DFT results

Calculations on thermal ALD of Rh on Rh(111) using Rh(acac)3 and B2H6 (doses: 10 Pa for 2 s then 100 Pa for 10 s, with 5 s purges, acac: acetylacetonate) with a mean-field microkinetic model on r2SCAN+rVV10//rev-vdW-DF2 (worse than guessing on published processes) (remark: this model missed its lab check; the model has no sink for the precursor's carbon, so any that stays limits growth; saturation is unsure, as dense layers rebuild the surface; the slab's lower magnetic state isn't used; no growth of Rh, with solid B6O favoured; that may be false, as this functional puts deposition too far uphill) yield a net Rh growth per cycle (100 °C) of 0.00 atoms/nm².